Simulation summary

| compound | system | method | remark | electronic contribution to the mean static polarizability [Å3] |
|---|---|---|---|---|
| gaseous RhH2F | name: fluorodihydridorhodium | ωB97M-V without VV10//ωB97X-D3(BJ) | not checked against measurements; a species has a lower, rearranged form | 5.26 |
| gaseous SnH(OMe)2 | name: hydridodimethoxotin | ωB97M-V without VV10//ωB97X-D3(BJ) | not checked against measurements | 11.6 |
| gaseous GaF3(thf) | name: trifluoro(tetrahydrofuran)gallium | ωB97M-V without VV10//ωB97X-D3(BJ) | not checked against measurements | 11.0 |
| gaseous HOCl | name: hypochlorous acid | ωB97M-V without VV10//ωB97X-D3(BJ) | not checked against measurements | 3.37 |
| gaseous ZnMe(NC4H8) | name: methyl(pyrrolidino)zinc | ωB97M-V without VV10//ωB97X-D3(BJ) | not checked against measurements | 14.2 |
| gaseous Zn(OtBu)2 | name: bis(tert-butoxo)zinc | ωB97M-V without VV10//ωB97X-D3(BJ) | not checked against measurements | 19.7 |
| gaseous In(OSiH3) | name: (siloxo)indium | ωB97M-V without VV10//ωB97X-D3(BJ) | not checked against measurements | 10.9 |
| gaseous ZnMe(dmae) | name: (2-dimethylaminoethoxo)(methyl)zinc | ωB97M-V without VV10//ωB97X-D3(BJ) | not checked against measurements | 14.7 |
| gaseous WF5(NEt2) | name: (diethylamido)pentafluorotungsten | ωB97M-V without VV10//ωB97X-D3(BJ) | not checked against measurements | 16.0 |
| gaseous PCl2(NHMe) | name: dichloro(methylamino)phosphine | ωB97M-V without VV10//ωB97X-D3(BJ) | not checked against measurements | 11.3 |
| gaseous GaOBr | name: bromooxogallium | ωB97M-V without VV10//ωB97X-D3(BJ) | not checked against measurements | 7.79 |
| gaseous Bi(vinyl) | name: vinylbismuth | ωB97M-V without VV10//ωB97X-D3(BJ) | not checked against measurements | 11.4 |
| gaseous BCl2(NEtMe) | name: dichloro(ethylmethylamino)borane | ωB97M-V without VV10//ωB97X-D3(BJ) | not checked against measurements | 13.1 |
| gaseous AlCl2(NH2) | name: amidodichloroaluminium | ωB97M-V without VV10//ωB97X-D3(BJ) | not checked against measurements | 8.88 |
| gaseous XeF | name: xenon monofluoride | ωB97M-V without VV10//ωB97X-D3(BJ) | not checked against measurements | 5.81 |
| gaseous BMe3 | name: trimethylborane | ωB97M-V without VV10//ωB97X-D3(BJ) | not checked against measurements | 8.11 |
| gaseous Ir(MeCp) | name: (methylcyclopentadienyl)iridium | ωB97M-V without VV10//ωB97X-D3(BJ) | not checked against measurements | 18.1 |
| gaseous InMe2(NSi2H6) | name: (disilylamido)dimethylindium | ωB97M-V without VV10//ωB97X-D3(BJ) | not checked against measurements | 18.0 |
| gaseous NiCp(OH) | name: (cyclopentadienyl)(hydroxo)nickel | ωB97M-V without VV10//ωB97X-D3(BJ) | not checked against measurements | 12.1 |
| gaseous SiH3(iPr-amd) | name: (N,N'-diisopropylacetamidinato)silane | ωB97M-V without VV10//ωB97X-D3(BJ) | not checked against measurements | 21.5 |
| gaseous Hf(MeCp)2Me | name: methylbis(methylcyclopentadienyl)hafnium | ωB97M-V without VV10//ωB97X-D3(BJ) | not checked against measurements | 26.9 |
| gaseous GeF4(NCMe) | name: (acetonitrile)tetrafluorogermanium | ωB97M-V without VV10//ωB97X-D3(BJ) | not checked against measurements | 8.64 |
| gaseous ZrCl2(OMe) | name: dichloro(methoxo)zirconium | ωB97M-V without VV10//ωB97X-D3(BJ) | not checked against measurements | 13.7 |
| gaseous Hf(GeH3)Cl3 | name: trichloro(germyl)hafnium | ωB97M-V without VV10//ωB97X-D3(BJ) | not checked against measurements | 17.6 |
| gaseous MoCl2(NMe2) | name: dichloro(dimethylamido)molybdenum | ωB97M-V without VV10//ωB97X-D3(BJ) | not checked against measurements | 15.9 |
| gaseous SbO | name: antimony monoxide | ωB97M-V without VV10//ωB97X-D3(BJ) | not checked against measurements | 6.39 |
| gaseous GeH2(GeH3) | name: (germyl)dihydridogermanium | ωB97M-V without VV10//ωB97X-D3(BJ) | not checked against measurements | 10.8 |
| gaseous SeF4 | name: selenium tetrafluoride | ωB97M-V without VV10//ωB97X-D3(BJ) | not checked against measurements | 4.92 |
| gaseous Si(SiH3)3 | name: tris(silyl)silicon | ωB97M-V without VV10//ωB97X-D3(BJ) | not checked against measurements | 19.0 |
| gaseous AsH2 | name: arsenic dihydride | ωB97M-V without VV10//ωB97X-D3(BJ) | not checked against measurements | 5.17 |
| gaseous PbBr | name: lead monobromide | ωB97M-V without VV10//ωB97X-D3(BJ) | not checked against measurements | 11.8 |
| gaseous Rh(CO)2(NO) | name: dicarbonyl(nitrosyl)rhodium | ωB97M-V without VV10//ωB97X-D3(BJ) | not checked against measurements | 12.8 |